First-principles data

crystal; symmetry; theory; result
MnHg3O2F6; P-3m1, trigonal; r²SCAN+U+rVV10; "electron DOS mass mde 0.86 m₀; effective density of states for electrons at T = 300 K 2e+19 per cm³; separation between the lowest conduction band and the next one of the same spin 0.17 eV; mh 2.4 m₀; effective hole mass for density of states calculations 2.9 m₀; effective density of states for holes at T = 300 K 1.2e+20 per cm³"
Co3ErB2; P6/mmm, hexagonal; DFT (r2SCAN); "CIELAB lightness L* 77; a* 2; CIELAB b* 5; chroma C* 5"